LAK on r²SCAN geometries gives a Zn atom (bonded to 4 O; 3.03 Å from the defect) at an O vacancy holding two H (charge +2; as one H on metal and a hydroxyl; the missing O was bonded to 3 In and 1 Zn; nearest metals In at 2.0 Å, In at 2.3 Å, In at 2.4 Å, Zn at 2.4 Å and Zn at 3.0 Å) in am-InGaZnO4 (remark: such values missed their lab check; a learned potential made the glass) a zinc-67 quadrupolar coupling C_Q of -15.4 MHz.

HSE06 on r²SCAN geometries gives a Zn atom (bonded to 4 O; 3.77 Å from the defect) at an O vacancy holding one H (charge +1; as H on metal; the missing O was bonded to 4 Zn; nearest metals Zn at 1.9 Å, Zn at 2.1 Å, Zn at 2.4 Å, Zn at 2.8 Å and Zn at 2.9 Å) in amorphous 1:1:4 indium-gallium-zinc oxide (remark: such values missed their lab check; a learned potential made the glass) a zinc-67 quadrupolar coupling C_Q of 21.8 MHz.

HSE06 on r²SCAN geometries predicts that a Zn atom (bonded to 4 O at 1.96 to 2.00 Å) (the 2nd highest in coupling of 3 such) in amorphous InZnO_x (In/Zn = 1/2) (quenched structure 1, no defects) (remark: such values missed their lab check; a learned potential made the glass) has a zinc-67 quadrupolar coupling C_Q of 16.4 MHz.

LAK on r²SCAN geometries predicts that a Zn atom (bonded to 3 O; to 4 O without the defect; 2.19 Å from the defect) at an O vacancy (charge 0; the missing O was bonded to 4 Zn; nearest metals Zn at 1.5 Å, Zn at 1.9 Å, Zn at 2.2 Å, Zn at 2.3 Å and Zn at 3.3 Å) in amorphous In-Zn oxide (In:Zn = 1:3) (remark: such values missed their lab check; a learned potential made the glass; includes a lasting rearrangement of the glass) has a zinc-67 quadrupolar coupling C_Q of -15.0 MHz.

HSE06 on r²SCAN geometries gives a Zn atom (bonded to 4 O; 3.16 Å from the defect) at an O vacancy (charge 0; the missing O was bonded to 3 In; nearest metals In at 1.6 Å, In at 2.0 Å, In at 2.2 Å, Ga at 3.0 Å and Zn at 3.2 Å) in amorphous In-Ga-Zn oxide (In:Ga:Zn = 4:2:3) (remark: such values missed their lab check; a learned potential made the glass) a zinc-67 quadrupolar coupling C_Q of 24.7 MHz.

LAK on r²SCAN geometries predicts that a Zn atom (bonded to 5 O; 3.76 Å from the defect) at an O vacancy holding one H (charge -1; as H on metal; the missing O was bonded to 1 In, 1 Ga and 1 Zn; nearest metals Ga at 1.9 Å, Zn at 1.9 Å, In at 2.2 Å, In at 3.5 Å and Ga at 3.5 Å) in amorphous 2:1:2 indium-gallium-zinc oxide (remark: such values missed their lab check; a learned potential made the glass; it may ionize in a larger cell; metals trap two of the electrons, and in HSE06 such forms are almost never as stable as charge +1) has a zinc-67 quadrupolar coupling C_Q of -5.6 MHz.

LAK on r²SCAN geometries gives a Zn atom (bonded to 4 O; 2.25 Å from the defect) at interstitial H (charge -1; as a hydroxyl; nearest metals Zn at 2.2 Å, Ga at 2.3 Å, Zn at 2.5 Å, Zn at 2.6 Å and Zn at 2.7 Å) in amorphous GaZnO_x (Ga/Zn = 1/5) (remark: such values missed their lab check; a learned potential made the glass; metals trap two of the electrons, and in HSE06 such forms are almost never as stable as charge +1; includes a lasting rearrangement of the glass) a zinc-67 quadrupolar coupling C_Q of -13.4 MHz.

HSE06 on r²SCAN geometries predicts that a Zn atom (neighbours O at 1.90, 1.90, 2.04 and 2.19 Å; nearest metal Ga at 2.82 Å; 2.99 Å from the defect) at interstitial H (charge +1; as a hydroxyl; nearest metals Zn at 2.5 Å, Zn at 2.5 Å, In at 2.7 Å, Ga at 2.9 Å and Zn at 3.0 Å) in amorphous In-Ga-Zn oxide (In:Ga:Zn = 1:3:6) (remark: such values missed their lab check; a learned potential made the glass; the structure isn't a minimum in HSE06) has a zinc-67 quadrupolar coupling C_Q of -36.1 MHz and an electric field gradient asymmetry parameter of 0.62.

LAK on r²SCAN geometries predicts that a Zn atom (bonded to 4 O; 3.87 Å from the defect) at an O vacancy (charge 0; the missing O was bonded to 3 In and 1 Zn; nearest metals Zn at 1.9 Å, In at 2.1 Å, In at 2.2 Å, In at 2.7 Å and Zn at 3.3 Å) in amorphous InZnO_x (In/Zn = 1/1) (remark: such values missed their lab check; a learned potential made the glass; the structure isn't a minimum in HSE06; it may ionize in a larger cell) has a zinc-67 quadrupolar coupling C_Q of 19.7 MHz.

HSE06 on r²SCAN geometries gives a Zn atom (bonded to 4 O; 2.37 Å from the defect) at interstitial H (charge +1; as a hydroxyl; nearest metals Zn at 2.4 Å, In at 2.5 Å, In at 2.8 Å, In at 3.0 Å and In at 3.1 Å) in amorphous In-Ga-Zn oxide (In:Ga:Zn = 5:1:3) (remark: such values missed their lab check; a learned potential made the glass) a zinc-67 quadrupolar coupling C_Q of 4.0 MHz.

LAK on r²SCAN geometries predicts that a Zn atom (bonded to 4 O; 2.73 Å from the defect) at interstitial H (charge -1; as a hydroxyl; nearest metals Ga at 2.4 Å, Zn at 2.5 Å, In at 2.6 Å, Zn at 2.7 Å and Ga at 3.1 Å) in amorphous In-Ga-Zn oxide (In:Ga:Zn = 2:1:1) (remark: such values missed their lab check; a learned potential made the glass; metals trap two of the electrons, and in HSE06 such forms are almost never as stable as charge +1; includes a lasting rearrangement of the glass) has a zinc-67 quadrupolar coupling C_Q of -11.5 MHz.

LAK on r²SCAN geometries predicts that a Zn atom (bonded to 3 O and 1 H; to 4 O without the defect; 1.67 Å from the defect) at an O vacancy holding one H (charge -1; as H on metal; the missing O was bonded to 1 In and 2 Zn; nearest metals Zn at 1.9 Å, Zn at 2.3 Å, Zn at 2.9 Å, In at 2.9 Å and Zn at 3.3 Å) in amorphous In-Ga-Zn oxide (In:Ga:Zn = 1:1:2) (remark: such values missed their lab check; a learned potential made the glass; it may ionize in a larger cell; metals trap two of the electrons, and in HSE06 such forms are almost never as stable as charge +1; includes a lasting rearrangement of the glass) has a zinc-67 quadrupolar coupling C_Q of 17.7 MHz.